Crystal & Symmetry & System & Theory & Result \\
\hline
Pt5Se6Te4 & P3m1 & Cl substituting for Se (site 4 of 6), 1 in 18 & rVV10 & electronic density of states near the Fermi level (within about 0.4 eV) 0.373 states/eV per atom \\
2H beta-GaSe & - & Ru-on-Ga substitution, 1 of 16 replaced & rVV10 & energy of substitution 2.5 eV \\
Co$_{2}$Ge(001) surface & P4/nmm, No. 129 & 11.7 Å thick & r²SCAN+rVV10 & electron work function 4.6 eV \\
CaY2Te3 & Immm & (010) surface, 12.2 Å film & DFT (r2SCAN) & average nearest-neighbor distance ⟨d$_{NN}$⟩ 3.052 Å; distance between the top and bottom atomic planes of the slab 9.805 Å; separation of the closest pair of atoms 2.958 Å \\
orthorhombic MnAl$_{6}$ & - & Pt-on-Mn substitution, 1 of 6 replaced & MGGAC & electronic density of states near the Fermi level (within about 0.4 eV) 0.256 states/eV per atom \\
Cd6MgZnS8 & Pm & - & PET-OMat-S (machine-learned potential) & volume per atom 25 Å3/atom \\
BaMn3As3 & P63/m & (0001) surface, 8.2 Å film & DFT-PBEsol & average nearest-neighbor distance ⟨d$_{NN}$⟩ 2.459 Å; distance between the top and bottom atomic planes of the slab 6.339 Å; separation of the closest pair of atoms 2.246 Å \\
Ti$_{2}$Mo$_{3}$(11$\bar{2}$0) surface & R$\bar{3}$m, No. 166 & 11.0 Å thick & BEEF-vdW & electronic density of states near the Fermi level (within about 0.2 eV) 1.061 states/eV per atom \\